Relaxed structures from a DFT study of interstitial Ta in MgZn7Se8 (F-43m)

They can include metastable forms and reference structures, such as a clean host or a free molecule. Learned potentials proposed many of the starting structures, and made any amorphous part.

A periodic cell (Mg4Se32TaZn28, charge +3, net moment 2 μB), relaxed in HSE06:
65
Lattice="0 11.4043 0 -11.4043 0 0 0 0 11.4043" pbc="T T T"
Mg -0.009 0.023 0.008
Zn -8.534 2.828 0.045
Zn -2.853 2.844 0.024
Mg -5.688 5.698 0.004
Zn -8.613 8.597 0.042
Zn -5.74 0.047 0.053
Zn -0.053 5.73 0.052
Zn -2.821 8.546 0.054
Se -4.287 1.438 1.436
Se -1.437 4.277 1.434
Se -9.975 7.131 1.441
Se -7.131 9.961 1.437
Se -9.956 1.473 1.459
Se -7.163 4.28 1.463
Se -4.27 7.169 1.463
Se -1.465 9.975 1.457
Zn -2.855 0.023 2.85
Zn -8.524 0.061 2.808
Zn -5.736 2.828 2.825
Zn -0.025 2.845 2.85
Zn -2.819 5.739 2.817
Zn -0.062 8.545 2.812
Zn -8.615 5.655 2.852
Zn -5.661 8.595 2.857
Se -4.187 4.203 4.182
Se -4.246 9.969 4.247
Se -10.099 10.118 4.157
Se -1.441 1.44 4.28
Se -7.156 1.459 4.276
Se -9.976 4.241 4.253
Se -1.461 7.167 4.265
Se -7.153 7.143 4.376
Zn -8.8 8.717 5.451
Zn -5.518 5.519 5.552
Zn -0.06 0.051 5.735
Zn -8.621 2.823 5.653
Zn -2.828 2.829 5.73
Mg -0.004 5.697 5.688
Zn -2.844 8.601 5.658
Mg -5.695 11.388 5.697
Se -9.967 1.425 7.139
Se -7.132 4.361 7.129
Ta -7.139 7.143 7.134
Se -4.342 7.138 7.143
Se -9.868 7.192 7.145
Se -1.433 9.966 7.132
Se -4.274 1.461 7.155
Se -1.462 4.274 7.16
Se -7.174 9.804 7.158
Zn -2.814 0.057 8.525
Zn -0.049 2.823 8.534
Zn -8.605 0.003 8.599
Zn -5.652 2.827 8.615
Zn -2.842 5.651 8.614
Zn -0.035 8.596 8.607
Zn -8.737 5.503 8.727
Zn -5.442 8.692 8.773
Se -7.155 7.184 9.862
Se -7.141 1.426 9.961
Se -1.464 1.469 9.957
Se -4.252 4.244 9.974
Se -1.438 7.134 9.974
Se -9.959 9.947 9.961
Se -10.087 4.19 10.082
Se -4.172 10.109 10.086

A periodic cell (Mg4Se32TaZn28, charge +2, net moment 3 μB), relaxed in HSE06:
65
Lattice="0 11.4043 0 -11.4043 0 0 0 0 11.4043" pbc="T T T"
Zn -5.733 0.037 0.041
Mg -0.015 0.021 0.013
Zn -8.534 2.824 0.044
Zn -2.856 2.85 0.02
Zn -0.044 5.732 0.042
Zn -2.825 8.539 0.044
Zn -8.593 8.589 0.015
Se -4.282 1.433 1.433
Se -1.435 4.28 1.433
Se -9.972 7.134 1.433
Se -7.133 9.969 1.432
Se -9.959 1.468 1.466
Se -7.163 4.272 1.461
Se -4.269 7.169 1.465
Se -1.464 9.963 1.462
Zn -8.532 0.044 2.821
Zn -5.734 2.827 2.824
Zn -2.826 5.737 2.824
Zn -0.046 8.539 2.823
Zn -2.857 0.014 2.854
Zn -0.022 2.85 2.854
Zn -8.596 5.67 2.858
Zn -5.682 8.586 2.865
Se -9.973 4.246 4.25
Se -4.192 4.2 4.19
Se -10.072 10.08 4.185
Se -1.435 1.433 4.28
Se -7.163 1.466 4.266
Se -7.139 7.128 4.33
Se -1.466 7.169 4.267
Se -4.252 9.968 4.25
Zn -5.548 5.53 5.547
Zn -8.73 8.716 5.518
Zn -0.042 0.038 5.73
Zn -2.826 2.827 5.731
Zn -8.596 2.851 5.674
Mg 0.001 5.703 5.694
Zn -2.866 8.586 5.68
Mg -5.702 11.403 5.7
Se -9.971 1.431 7.134
Se -7.131 4.326 7.129
Ta -7.138 7.135 7.136
Se -4.331 7.128 7.136
Se -1.434 9.969 7.131
Se -4.268 1.466 7.161
Se -1.463 4.272 7.16
Se -9.898 7.173 7.165
Se -7.171 9.894 7.169
Zn -2.823 0.044 8.53
Zn -0.046 2.824 8.532
Zn -8.592 0.006 8.591
Zn -5.676 2.852 8.594
Zn -2.859 5.67 8.594
Zn -0.017 8.589 8.591
Zn -8.72 5.515 8.72
Zn -5.519 8.716 8.727
Se -7.167 7.174 9.896
Se -7.136 1.431 9.969
Se -1.468 1.468 9.956
Se -4.251 4.246 9.97
Se -1.435 7.134 9.97
Se -9.966 9.96 9.963
Se -10.078 4.19 10.076
Se -4.187 10.081 10.07
Mg -5.697 5.703 11.402

A periodic cell (Mg4Se32TaZn28, charge +1, net moment 2 μB), relaxed in HSE06:
65
Lattice="0 11.4043 0 -11.4043 0 0 0 0 11.4043" pbc="T T T"
Zn -8.589 2.836 0.029
Zn -2.874 8.553 0.015
Mg -5.74 5.684 0.055
Se -4.158 1.372 1.309
Se -10.054 7.27 1.306
Se -1.449 4.308 1.437
Se -7.119 9.975 1.437
Se -9.981 1.443 1.454
Se -4.271 7.152 1.466
Se -1.473 9.953 1.454
Se -7.205 4.219 1.575
Zn -5.519 2.698 2.693
Zn -8.728 5.905 2.687
Zn -0.023 2.851 2.814
Zn -8.574 11.401 2.816
Zn -2.9 5.709 2.863
Zn -5.718 8.519 2.862
Zn -0.037 8.587 2.868
Zn -2.84 11.388 2.869
Se -7.057 1.436 4.114
Se -9.987 4.37 4.109
Se -1.477 7.157 4.237
Se -4.269 9.945 4.235
Se -1.439 1.454 4.276
Se -4.37 4.255 4.318
Se -7.171 7.05 4.317
Se -9.971 9.984 4.277
Ta -7.29 4.135 4.429
Mg -5.696 0.015 5.699
Zn -2.872 2.834 5.742
Mg -0.002 5.728 5.698
Zn -8.589 8.549 5.74
Zn -2.808 8.618 5.668
Zn -0.035 11.39 5.671
Zn -8.724 2.698 5.924
Zn -5.539 5.879 5.872
Se -1.466 4.266 7.148
Se -7.16 9.957 7.148
Se -1.423 10.004 7.132
Se -10.086 1.34 7.239
Se -4.26 1.45 7.178
Se -7.002 4.421 7.184
Se -9.973 7.164 7.179
Se -4.164 7.261 7.194
Zn -2.857 0.002 8.566
Zn -5.671 2.863 8.572
Zn -0.037 2.904 8.592
Zn -2.835 5.71 8.581
Zn -8.562 5.751 8.572
Zn -5.717 8.588 8.581
Zn -0.019 8.569 8.561
Zn -8.522 11.389 8.591
Se -1.459 1.469 9.939
Se -9.957 9.967 9.936
Se -7.129 1.459 9.991
Se -9.966 4.296 9.992
Se -4.257 4.282 9.969
Se -7.143 7.166 9.969
Se -1.438 7.151 9.986
Se -4.277 9.988 9.987
Zn -2.808 2.906 11.359
Zn -0.034 5.708 11.386
Zn -8.52 8.619 11.354
Zn -5.721 11.393 11.389
Mg -0.024 11.401 11.392

A periodic cell (Mg4Se32TaZn28, net moment 1 μB), relaxed in HSE06:
65
Lattice="0 11.4043 0 -11.4043 0 0 0 0 11.4043" pbc="T T T"
Mg -0.046 0.03 0.014
Zn -2.833 2.841 0
Mg -5.642 5.612 0.065
Zn -8.613 8.656 0.309
Se -1.371 4.297 1.344
Se -4.281 1.384 1.354
Se -9.964 1.502 1.399
Se -4.234 7.168 1.435
Se -1.494 9.949 1.42
Se -7.178 4.225 1.467
Se -10.058 7.133 1.499
Se -7.122 10.094 1.53
Zn -2.864 0.01 2.825
Zn -5.722 2.769 2.794
Zn -0.019 2.86 2.819
Zn -8.61 5.657 2.831
Zn -2.789 5.722 2.768
Zn -5.656 8.599 2.819
Zn -8.7 0.026 2.906
Zn -0.006 8.678 2.921
Se -4.103 4.11 4.105
Se -6.889 6.887 4.075
Se -7.174 1.425 4.214
Se -1.391 1.392 4.228
Se -1.469 7.177 4.198
Se -9.965 4.235 4.26
Se -9.899 9.914 4.318
Se -4.247 9.956 4.255
Zn -5.458 5.439 5.543
Zn -11.351 11.323 5.604
Zn -8.573 2.777 5.66
Zn -2.783 2.766 5.687
Mg -0.048 5.702 5.662
Zn -2.819 8.56 5.679
Mg -5.745 11.378 5.692
Zn -7.382 7.363 6.31
Se -6.974 4.087 6.98
Se -4.192 7.02 7.028
Se -10.381 7.559 6.952
Se -4.264 1.444 7.112
Se -10.104 1.508 7.084
Se -1.474 4.248 7.131
Se -1.546 10.118 7.085
Se -7.348 10.255 7.299
Zn -8.309 5.663 8.245
Ta -8.451 8.236 8.376
Zn -5.724 8.369 8.377
Zn -2.937 0.041 8.57
Zn -8.653 0.346 8.617
Zn -5.658 2.783 8.57
Zn -0.015 2.936 8.569
Zn -2.816 5.682 8.558
Zn -0.327 8.672 8.582
Se -9.885 4.385 9.842
Se -1.458 1.47 9.918
Se -4.231 4.233 9.928
Se -9.939 9.945 9.938
Se -4.35 9.918 9.871
Se -1.486 7.128 10.026
Se -7.118 1.517 10.065
Se -7.113 7.314 10.35
Zn -11.327 5.72 11.329
Zn -5.718 11.338 11.349
Zn -8.605 2.951 11.375
Zn -2.925 8.592 11.371

A periodic cell (Mg4Se32TaZn28, charge -1), relaxed in HSE06 with forces of up to 0.17 eV/Å left:
65
Lattice="0 11.4043 0 -11.4043 0 0 0 0 11.4043" pbc="T T T"
Mg -0.017 0.018 0.014
Zn -2.851 2.839 0.029
Mg -5.71 5.726 0.021
Zn -8.68 8.667 0.395
Se -4.283 1.362 1.37
Se -9.959 1.476 1.448
Se -7.16 4.228 1.435
Se -1.37 4.278 1.366
Se -4.215 7.171 1.441
Se -10.126 7.113 1.546
Se -1.47 9.965 1.458
Se -7.126 10.113 1.55
Zn -5.721 2.777 2.768
Zn -0.031 2.839 2.845
Zn -8.623 5.63 2.773
Zn -2.775 5.719 2.772
Zn -5.656 8.6 2.782
Zn -2.861 0.011 2.855
Zn -8.673 0.007 2.954
Zn -0.003 8.672 2.957
Se -6.881 6.854 3.986
Se -4.081 4.085 4.079
Se -7.168 1.451 4.213
Se -1.449 7.171 4.215
Se -1.375 1.363 4.275
Se -9.973 4.248 4.263
Se -4.272 9.957 4.272
Se -9.871 9.875 4.381
Zn -5.47 5.446 5.478
Mg -5.717 0.043 5.714
Zn -8.616 2.761 5.659
Zn -2.769 2.776 5.715
Mg -0.022 5.725 5.707
Zn -2.785 8.598 5.66
Zn -11.324 11.305 5.685
Zn -7.828 7.85 5.873
Se -6.896 3.996 6.897
Se -3.995 6.862 6.894
Se -10.127 1.533 7.127
Se -1.549 10.111 7.125
Se -4.215 1.451 7.163
Se -1.437 4.226 7.156
Se -10.399 7.367 7.264
Se -7.342 10.441 7.303
Zn -7.897 5.864 7.905
Zn -5.843 7.895 7.897
Ta -8.275 8.312 8.277
Zn -5.655 2.764 8.614
Zn -2.769 5.631 8.619
Zn -2.96 0 8.663
Zn -8.692 0.374 8.692
Zn -11.396 2.967 8.661
Zn -0.378 8.663 8.67
Se -9.852 4.413 9.844
Se -9.932 9.921 9.935
Se -4.393 9.866 9.86
Se -1.46 1.47 9.956
Se -4.263 4.253 9.971
Se -7.126 1.533 10.121
Se -1.534 7.114 10.114
Se -7.314 7.332 10.414
Zn -11.312 5.677 11.315
Zn -5.693 11.301 11.321
Zn -8.659 2.973 11.387
Zn -2.956 8.664 11.391

A periodic cell (Mg4Se32TaZn28, net moment 1 μB), relaxed in HSE06:
65
Lattice="0 11.4043 0 -11.4043 0 0 0 0 11.4043" pbc="T T T"
Zn -5.746 0.001 0.003
Zn -8.628 2.851 0.015
Zn -2.881 8.557 0.021
Mg -5.758 5.682 0.052
Se -4.198 1.376 1.347
Se -10.113 7.308 1.323
Se -9.992 1.414 1.441
Se -1.453 4.304 1.449
Se -7.127 9.938 1.417
Se -7.353 4.343 1.469
Se -4.256 7.134 1.459
Se -1.499 9.98 1.456
Zn -5.559 2.7 2.738
Zn -8.799 5.884 2.664
Zn -0.004 2.851 2.814
Zn -8.615 11.324 2.802
Zn -2.854 0.002 2.893
Zn -2.896 5.709 2.905
Zn -5.711 8.499 2.858
Zn -0.085 8.609 2.882
Se -9.915 4.278 4.142
Se -7.215 1.272 4.221
Ta -7.062 4.118 4.217
Se -4.253 9.923 4.244
Se -1.442 1.469 4.291
Se -7.124 7.004 4.27
Se -1.455 7.153 4.266
Se -9.998 9.941 4.295
Se -4.282 4.424 4.491
Zn -11.399 0.021 5.681
Mg -11.361 5.679 5.667
Zn -8.555 8.487 5.702
Zn -2.794 8.608 5.696
Mg -5.708 11.375 5.704
Zn -8.564 2.71 5.792
Zn -2.872 2.871 5.768
Zn -5.535 5.891 5.965
Se -1.401 10.028 7.136
Se -10.017 1.431 7.17
Se -4.268 1.439 7.169
Se -1.449 4.29 7.164
Se -7.027 4.355 7.157
Se -9.968 7.146 7.164
Se -7.178 9.927 7.153
Se -4.175 7.319 7.265
Zn -8.535 0.014 8.546
Zn -8.547 5.726 8.546
Zn -0.009 8.568 8.547
Zn -2.856 0.015 8.564
Zn -5.666 2.867 8.575
Zn -0.014 2.91 8.566
Zn -2.839 5.725 8.588
Zn -5.732 8.63 8.627
Se -1.453 1.485 9.93
Se -9.956 9.982 9.913
Se -7.142 1.463 9.989
Se -9.992 4.313 9.975
Se -4.251 4.281 9.98
Se -7.155 7.159 9.956
Se -1.433 7.165 9.989
Se -4.276 10.021 10.013
Zn -8.543 8.596 11.342
Zn -2.818 2.895 11.383
Zn -0.041 5.712 11.399
Mg -0.037 11.395 11.375

A periodic cell (Mg4Se32TaZn28, charge +5), relaxed in DD-RSH-CAM with forces of up to 0.13 eV/Å left:
65
Lattice="0 11.4043 0 -11.4043 0 0 0 0 11.4043" pbc="T T T"
Se -9.919 1.421 1.41
Se -7.193 4.311 1.407
Se -4.301 7.208 1.411
Se -1.41 9.933 1.406
Se -4.241 1.476 1.474
Se -1.484 4.239 1.481
Se -9.974 7.155 1.453
Se -7.157 9.971 1.457
Zn -8.561 5.729 2.849
Zn -11.4 8.565 2.849
Zn -11.076 2.853 2.866
Zn -6.065 2.856 2.86
Ta -2.864 2.859 2.862
Zn -2.872 6.051 2.87
Zn -5.733 8.56 2.857
Zn -2.864 11.059 2.861
Zn -8.569 11.393 2.858
Se -1.478 1.476 4.239
Se -4.244 4.244 4.242
Se -7.209 1.41 4.308
Se -9.916 4.307 4.296
Se -7.153 7.151 4.258
Se -1.414 7.208 4.299
Se -4.31 9.915 4.307
Se -9.975 9.969 4.257
Zn -8.567 2.861 5.73
Mg -11.369 5.753 5.735
Zn -8.564 8.561 5.721
Zn -2.86 8.56 5.731
Mg -5.748 11.372 5.746
Zn -6.01 6.007 6.007
Zn -11.114 11.109 6.011
Zn -2.863 2.855 6.063
Se -4.311 1.409 7.206
Se -9.975 1.458 7.152
Se -7.153 4.26 7.151
Se -1.411 4.312 7.19
Se -9.946 7.177 7.174
Se -4.262 7.151 7.15
Se -7.178 9.944 7.175
Se -1.46 9.971 7.154
Zn -11.398 2.868 8.558
Zn -5.732 2.86 8.565
Zn -8.564 5.722 8.56
Zn -2.853 5.73 8.558
Zn -11.4 8.562 8.562
Zn -5.723 8.561 8.561
Zn -8.564 11.398 8.561
Zn -2.861 11.392 8.567
Se -1.413 1.421 9.916
Se -4.299 4.308 9.912
Se -7.177 7.177 9.943
Se -9.948 9.948 9.945
Se -7.155 1.457 9.971
Se -9.972 4.263 9.968
Se -1.456 7.155 9.97
Se -4.261 9.969 9.972
Zn -2.869 2.853 11.072
Zn -11.11 6.013 11.107
Zn -6.013 11.11 11.112
Zn -8.561 2.868 11.394
Mg -5.737 5.754 11.366
Zn -8.565 8.561 11.398
Zn -2.852 8.565 11.396
Mg -11.37 11.385 11.367

A periodic cell (Mg4Se32TaZn28, charge +4, net moment 1 μB), relaxed in DD-RSH-CAM with forces of up to 0.14 eV/Å left:
65
Lattice="0 11.4043 0 -11.4043 0 0 0 0 11.4043" pbc="T T T"
Mg -11.403 0.003 0.015
Se -4.235 1.401 1.368
Se -1.394 4.239 1.364
Se -10.005 7.17 1.368
Se -7.167 10.012 1.364
Se -9.945 1.46 1.47
Se -7.124 4.281 1.517
Se -4.279 7.127 1.514
Se -1.457 9.948 1.465
Zn -2.849 0.002 2.835
Zn -5.692 2.548 2.845
Zn -0.004 2.85 2.838
Zn -8.858 5.714 2.845
Zn -2.554 5.685 2.841
Zn 0 8.556 2.835
Zn -5.721 8.852 2.841
Zn -8.555 11.402 2.838
Ta -5.704 5.702 2.955
Se -1.409 1.41 4.233
Se -9.996 9.997 4.234
Se -7.19 1.415 4.285
Se -9.991 4.216 4.285
Se -4.252 4.259 4.265
Se -7.146 7.153 4.264
Se -1.417 7.188 4.274
Se -4.218 9.989 4.274
Mg -5.699 0 5.717
Zn -8.589 2.817 5.718
Mg -0.001 5.707 5.717
Zn -2.825 8.58 5.71
Zn -0.004 11.401 5.696
Zn -2.602 2.599 5.934
Zn -8.806 8.803 5.934
Zn -5.705 5.701 6.01
Se -9.993 1.413 7.119
Se -4.236 7.169 7.15
Se -1.42 9.986 7.115
Se -4.271 1.44 7.175
Se -7.172 4.234 7.152
Se -1.442 4.272 7.168
Se -9.966 7.135 7.174
Se -7.133 9.963 7.168
Zn -8.568 0.002 8.545
Zn 0.001 2.838 8.545
Zn -0.01 8.569 8.547
Zn -2.837 11.396 8.547
Zn -5.696 2.857 8.559
Zn -8.549 5.71 8.559
Zn -2.857 5.697 8.558
Zn -5.708 8.548 8.558
Se -1.431 1.43 9.932
Se -4.224 4.227 9.931
Se -7.178 7.181 9.931
Se -9.975 9.975 9.932
Se -7.103 1.414 9.954
Se -9.991 4.303 9.954
Se -1.416 7.104 9.955
Se -4.302 9.99 9.955
Zn -8.774 2.631 11.155
Mg -5.7 5.706 11.219
Zn -2.632 8.774 11.157
Zn -2.822 2.823 11.34
Zn -8.583 8.584 11.34
Zn -5.7 0.001 11.382
Zn 0 5.706 11.382

A periodic cell (Mg4Se32TaZn28, charge +3, net moment 2 μB), relaxed in DD-RSH-CAM:
65
Lattice="0 11.4043 0 -11.4043 0 0 0 0 11.4043" pbc="T T T"
Mg -0.008 0.023 0.007
Zn -8.531 2.825 0.048
Zn -2.855 2.845 0.022
Mg -5.69 5.701 -0.001
Zn -8.608 8.592 0.034
Zn -5.744 0.048 0.055
Zn -0.055 5.734 0.055
Zn -2.819 8.545 0.056
Se -4.288 1.437 1.436
Se -1.437 4.276 1.434
Se -9.971 7.131 1.442
Se -7.132 9.956 1.438
Se -9.963 1.466 1.453
Se -7.156 4.291 1.456
Se -4.28 7.162 1.456
Se -1.457 9.983 1.45
Zn -8.521 0.064 2.806
Zn -5.739 2.826 2.822
Zn -2.816 5.743 2.813
Zn -0.064 8.544 2.81
Zn -2.856 0.022 2.85
Zn -0.024 2.845 2.851
Zn -8.61 5.658 2.857
Zn -5.665 8.59 2.862
Se -10.11 10.131 4.145
Se -4.173 4.188 4.167
Se -1.441 1.439 4.281
Se -7.149 1.453 4.287
Se -9.98 4.248 4.261
Se -1.454 7.16 4.276
Se -4.253 9.973 4.255
Se -7.15 7.139 4.387
Zn -8.809 8.73 5.442
Zn -5.506 5.507 5.534
Zn -0.062 0.053 5.739
Zn -8.614 2.831 5.659
Zn -2.825 2.826 5.733
Mg 0 5.699 5.689
Zn -2.851 8.595 5.662
Mg -5.695 11.385 5.697
Se -9.962 1.424 7.14
Se -4.286 1.455 7.148
Se -7.133 4.378 7.13
Ta -7.137 7.142 7.132
Se -4.362 7.135 7.141
Se -9.861 7.18 7.141
Se -1.434 9.96 7.133
Se -1.455 4.285 7.152
Se -7.165 9.804 7.152
Zn -2.811 0.06 8.522
Zn -0.052 2.821 8.531
Zn -5.658 2.834 8.61
Zn -2.848 5.655 8.608
Zn -0.027 8.591 8.603
Zn -8.6 11.4 8.596
Zn -8.751 5.495 8.744
Zn -5.435 8.707 8.787
Se -7.151 7.175 9.857
Se -7.142 1.426 9.957
Se -1.458 1.463 9.963
Se -4.262 4.252 9.978
Se -1.44 7.134 9.97
Se -9.966 9.953 9.968
Se -10.101 4.177 10.097
Se -4.16 10.124 10.099

A periodic cell (Mg4Se32TaZn28, charge +2, net moment 3 μB), relaxed in DD-RSH-CAM:
65
Lattice="0 11.4043 0 -11.4043 0 0 0 0 11.4043" pbc="T T T"
Zn -5.735 0.039 0.042
Mg -0.014 0.021 0.012
Zn -8.532 2.822 0.046
Zn -2.857 2.85 0.019
Zn -0.046 5.735 0.044
Zn -2.824 8.538 0.046
Zn -8.589 8.585 0.008
Se -4.283 1.432 1.433
Se -1.435 4.28 1.433
Se -9.968 7.134 1.434
Se -7.134 9.964 1.433
Se -9.965 1.461 1.459
Se -7.156 4.283 1.454
Se -4.28 7.162 1.459
Se -1.457 9.971 1.455
Zn -8.53 0.047 2.819
Zn -5.736 2.826 2.822
Zn -2.823 5.74 2.821
Zn -0.048 8.538 2.821
Zn -2.857 0.013 2.855
Zn -0.021 2.85 2.855
Zn -8.592 5.673 2.863
Zn -5.686 8.582 2.871
Se -4.181 4.189 4.179
Se -10.081 10.09 4.176
Se -1.435 1.432 4.281
Se -7.157 1.46 4.277
Se -9.978 4.253 4.257
Se -7.139 7.127 4.344
Se -1.46 7.162 4.277
Se -4.259 9.974 4.258
Zn -5.537 5.52 5.536
Zn -8.738 8.727 5.511
Zn -0.044 0.039 5.733
Zn -2.824 2.826 5.733
Zn -8.592 2.858 5.678
Mg -11.4 5.706 5.696
Zn -2.871 8.582 5.683
Mg -5.704 11.4 5.702
Se -9.967 1.431 7.135
Se -7.132 4.341 7.13
Ta -7.137 7.134 7.135
Se -4.345 7.127 7.136
Se -1.434 9.965 7.132
Se -4.279 1.46 7.155
Se -1.456 4.283 7.153
Se -9.893 7.165 7.158
Se -7.163 9.888 7.161
Zn -2.821 0.047 8.528
Zn -0.048 2.822 8.53
Zn -8.588 -0.001 8.586
Zn -5.68 2.858 8.59
Zn -2.864 5.673 8.59
Zn -0.01 8.584 8.587
Zn -8.732 5.508 8.731
Zn -5.512 8.727 8.736
Se -7.16 7.165 9.89
Se -7.137 1.431 9.965
Se -1.461 1.461 9.963
Se -4.259 4.254 9.976
Se -1.436 7.134 9.967
Se -9.972 9.966 9.97
Se -10.089 4.179 10.087
Se -4.178 10.09 10.079
Mg -5.698 5.706 11.398

A periodic cell (Mg4Se32TaZn28, charge +1, net moment 2 μB), relaxed in DD-RSH-CAM:
65
Lattice="0 11.4043 0 -11.4043 0 0 0 0 11.4043" pbc="T T T"
Zn -8.586 2.839 0.036
Zn -2.875 8.552 0.017
Mg -5.74 5.683 0.058
Se -4.151 1.363 1.3
Se -10.062 7.277 1.299
Se -9.988 1.436 1.449
Se -1.449 4.307 1.443
Se -7.12 9.975 1.444
Se -1.466 9.959 1.448
Se -4.278 7.145 1.461
Se -7.195 4.229 1.577
Zn -5.517 2.685 2.685
Zn -8.74 5.906 2.68
Zn -8.572 0.003 2.824
Zn -0.017 2.854 2.821
Zn -2.908 5.704 2.869
Zn -5.723 8.512 2.867
Zn -0.038 8.587 2.87
Zn -2.839 11.386 2.871
Se -7.061 1.444 4.139
Se -9.979 4.365 4.135
Se -1.472 7.147 4.243
Se -4.279 9.95 4.241
Se -1.442 1.457 4.277
Se -4.388 4.255 4.317
Se -7.17 7.034 4.316
Se -9.968 9.982 4.279
Ta -7.266 4.159 4.407
Mg -5.697 0.016 5.698
Zn -2.88 2.839 5.738
Mg -0.001 5.727 5.697
Zn -8.584 8.541 5.737
Zn -2.804 8.621 5.665
Zn -0.032 11.393 5.669
Zn -8.715 2.707 5.909
Zn -5.533 5.886 5.886
Se -1.461 4.272 7.138
Se -7.154 9.962 7.138
Se -1.421 10.006 7.131
Se -10.079 1.347 7.231
Se -4.267 1.442 7.172
Se -7.018 4.406 7.168
Se -9.982 7.157 7.173
Se -4.155 7.27 7.204
Zn -2.858 0.002 8.566
Zn -5.676 2.862 8.567
Zn -0.036 2.905 8.589
Zn -8.563 5.747 8.567
Zn -2.834 5.707 8.583
Zn -5.72 8.589 8.583
Zn -0.019 8.569 8.561
Zn -8.52 11.391 8.587
Se -1.451 1.463 9.943
Se -9.963 9.976 9.94
Se -7.131 1.461 9.993
Se -9.965 4.294 9.993
Se -4.269 4.287 9.975
Se -1.439 7.15 9.987
Se -7.138 7.154 9.975
Se -4.279 9.987 9.989
Zn -2.805 2.908 11.356
Zn -0.035 5.705 11.386
Zn -8.517 8.622 11.351
Zn -5.724 11.391 11.389
Mg -0.023 11.401 11.392

A periodic cell (Mg4Se32TaZn28, net moment 1 μB), relaxed in DD-RSH-CAM with forces of up to 0.13 eV/Å left:
65
Lattice="0 11.4043 0 -11.4043 0 0 0 0 11.4043" pbc="T T T"
Mg -0.055 0.035 0.021
Mg -5.654 5.621 0.062
Zn -8.61 8.657 0.296
Se -1.364 4.296 1.339
Se -4.275 1.38 1.351
Se -9.968 1.487 1.4
Se -4.237 7.162 1.425
Se -1.477 9.953 1.429
Se -7.171 4.229 1.465
Se -10.056 7.136 1.49
Se -7.121 10.092 1.522
Zn -2.863 0.009 2.831
Zn -5.72 2.763 2.791
Zn -0.019 2.857 2.821
Zn -8.612 5.666 2.827
Zn -2.786 5.722 2.76
Zn -5.661 8.598 2.812
Zn -8.691 0.02 2.911
Zn -11.399 8.67 2.933
Se -4.091 4.101 4.097
Se -6.893 6.892 4.075
Se -7.166 1.422 4.225
Se -1.373 1.372 4.231
Se -1.47 7.167 4.205
Se -9.971 4.244 4.261
Se -9.867 9.891 4.325
Se -4.259 9.96 4.258
Zn -5.455 5.437 5.526
Zn -11.328 11.303 5.608
Zn -8.573 2.781 5.662
Zn -2.774 2.752 5.684
Mg -0.053 5.699 5.661
Zn -2.824 8.559 5.679
Mg -5.75 11.371 5.695
Zn -7.419 7.387 6.302
Se -6.975 4.098 6.971
Se -4.214 7.032 7.022
Se -10.377 7.53 6.958
Se -4.276 1.442 7.104
Se -10.105 1.506 7.086
Se -1.482 4.257 7.123
Se -1.547 10.121 7.082
Se -7.328 10.244 7.307
Zn -8.317 5.659 8.268
Ta -8.478 8.245 8.383
Zn -5.722 8.392 8.4
Zn -2.936 0.05 8.567
Zn -8.653 0.34 8.62
Zn -5.663 2.793 8.564
Zn -0.021 2.94 8.563
Zn -2.832 5.692 8.553
Zn -0.322 8.678 8.577
Se -9.885 4.379 9.846
Se -1.45 1.467 9.921
Se -4.243 4.244 9.938
Se -4.336 9.923 9.882
Se -9.955 9.963 9.949
Se -1.486 7.13 10.017
Se -7.118 1.52 10.063
Se -7.107 7.31 10.329
Zn -11.328 5.727 11.323
Zn -5.72 11.342 11.346
Zn -2.834 2.845 11.402
Zn -8.603 2.946 11.385
Zn -2.911 8.591 11.381

A periodic cell (Mg4Se32TaZn28, charge -1), relaxed in DD-RSH-CAM with forces of up to 0.12 eV/Å left:
65
Lattice="0 11.4043 0 -11.4043 0 0 0 0 11.4043" pbc="T T T"
Mg -0.029 0.033 0.024
Zn -2.849 2.837 0.03
Mg -5.708 5.722 0.03
Zn -8.674 8.661 0.38
Se -1.353 4.278 1.349
Se -4.283 1.345 1.353
Se -9.956 1.47 1.444
Se -7.155 4.23 1.436
Se -4.22 7.167 1.443
Se -10.115 7.11 1.542
Se -1.463 9.965 1.454
Se -7.125 10.106 1.544
Zn -5.715 2.769 2.76
Zn -0.032 2.837 2.844
Zn -8.615 5.636 2.782
Zn -2.769 5.713 2.765
Zn -5.663 8.595 2.79
Zn -2.859 0.014 2.854
Zn -8.659 0.008 2.956
Zn -0.001 8.658 2.958
Se -6.893 6.864 4.007
Se -4.077 4.077 4.077
Se -7.16 1.458 4.22
Se -1.453 7.163 4.221
Se -1.357 1.346 4.275
Se -9.979 4.251 4.267
Se -4.274 9.963 4.275
Se -9.852 9.856 4.379
Zn -5.476 5.454 5.483
Mg -5.716 0.049 5.711
Zn -8.609 2.77 5.666
Zn -2.76 2.766 5.71
Mg -0.03 5.721 5.704
Zn -2.792 8.592 5.667
Zn -11.307 11.289 5.696
Zn -7.883 7.9 5.869
Se -6.905 4.017 6.903
Se -4.016 6.873 6.904
Se -10.122 1.529 7.122
Se -1.438 4.231 7.149
Se -1.544 10.105 7.123
Se -4.223 1.454 7.155
Se -10.398 7.341 7.256
Se -7.321 10.438 7.297
Zn -7.959 5.85 7.965
Zn -5.838 7.947 7.95
Ta -8.301 8.336 8.302
Zn -2.96 0.002 8.649
Zn -5.662 2.773 8.605
Zn -11.396 2.969 8.645
Zn -2.778 5.637 8.609
Zn -8.688 0.369 8.685
Zn -0.367 8.659 8.663
Se -9.834 4.415 9.826
Se -4.392 9.848 9.841
Se -1.454 1.466 9.952
Se -4.267 4.255 9.976
Se -9.956 9.945 9.957
Se -7.122 1.528 10.114
Se -1.532 7.111 10.104
Se -7.291 7.319 10.408
Zn -11.297 5.693 11.298
Zn -5.704 11.287 11.305
Zn -8.646 2.972 11.386
Zn -2.955 8.651 11.391
